Calculated properties

| Formula | Space group | Method | Result |
|---|---|---|---|
| K2 Mn1 P2 S6 | #14 | r2SCAN+rVV10 shifted to the HSE06 gap | refractive index in the long-wavelength limit 2.10; optical permittivity ε_opt 4.39; refractive index n (λ = 589 nm) 2.17; long-wavelength Δn 0.206; birefringence at a wavelength of 589 nm 0.232; Abbe number (νd) 22 |
| NiCo(PO4)2 | P21/m | r2SCAN+U shifted to the HSE06 gap | refractive index in the long-wavelength limit 2.42; optical permittivity ε_opt 5.84; refractive index n (λ = 589 nm) 2.17; long-wavelength Δn 0.684; birefringence at a wavelength of 589 nm 1.497; photon energy at which the direct absorption coefficient reaches 1 μm⁻¹ 1.65 eV |
| rubidium sodium hafnium bromide (RbNaHfBr₆) | #163 | r2SCAN+rVV10 shifted to the HSE06 gap | refractive index in the long-wavelength limit 1.77; optical permittivity ε_opt 3.14; refractive index n (λ = 589 nm) 1.82; long-wavelength Δn 0.001; birefringence at a wavelength of 589 nm 0.001; Abbe number (νd) 23 |
| RbCrTe2 | P-3m1 | r2SCAN+rVV10 shifted to the HSE06 gap | refractive index in the long-wavelength limit 2.96; optical permittivity ε_opt 8.74; refractive index n (λ = 589 nm) 3.13; long-wavelength Δn 0.391; birefringence at a wavelength of 589 nm 0.290; photon energy at which the direct absorption coefficient reaches 1 μm⁻¹ 1.63 eV |